{"formula": "(100) tetragonal MgCd₄Se₅ surface", "sg": "I4̄, #82", "case": "film thickness 19.1 Å", "xc": "PBEsol", "electron affinity (EA) [eV]": 5.03}
{"formula": "In4AlSb5", "sg": "I-4m2", "case": "(100) surface, 4.6 Å film", "xc": "BEEF-vdW", "electron affinity (EA) [eV]": 3.96}
{"formula": "(010) monoclinic Ti₂HgBr₄ surface", "sg": "C2/m, #12", "case": "film thickness 3.4 Å", "xc": "PBEsol", "electron affinity (EA) [eV]": 3.64}
{"formula": "(112̄0) rhombohedral In₄P₃Sb surface", "sg": "R3m, #160", "case": "film thickness 6.4 Å", "xc": "PBEsol", "electron affinity (EA) [eV]": 4.62}
{"formula": "CdZn4Se4Te", "sg": "I-4m2", "case": "(100) surface, 8.2 Å film", "xc": "HSE06", "electron affinity (EA) [eV]": 3.56}
{"formula": "(101̄0) hexagonal Fr₃OI surface", "sg": "P6₃/mmc, #194", "case": "film thickness 21.1 Å", "xc": "HSE06", "electron affinity (EA) [eV]": 1.55}
{"formula": "(001) monoclinic Sr₂SnS₃ surface", "sg": "C2/c, #15", "case": "film thickness 11.9 Å", "xc": "r2SCAN", "electron affinity (EA) [eV]": 1.44}
{"formula": "SrHOBr", "sg": "C2/m", "case": "(010) surface, 10.6 Å film", "xc": "HSE06", "electron affinity (EA) [eV]": 1.41}
{"formula": "HfSeTe", "sg": "P21/m", "case": "sheet, 1 layer", "xc": "HSE06+D3(BJ)", "remark": "doubtful: this k-mesh is coarse for a metal", "electron affinity (EA) [eV]": 4.71}
{"formula": "Ca4AgCuN2", "sg": "Amm2", "case": "(010) surface, 3.5 Å film", "xc": "PBEsol", "electron affinity (EA) [eV]": 2.24}
{"formula": "(112̄0) hexagonal SrCuAs surface", "sg": "P6₃/mmc, #194", "case": "film thickness 4.2 Å", "xc": "WC", "electron affinity (EA) [eV]": 2.03}
{"formula": "(110) monoclinic scandium niobate surface", "sg": "C2/c, #15", "case": "film thickness 9.0 Å", "xc": "HSEsol", "electron affinity (EA) [eV]": 2.38}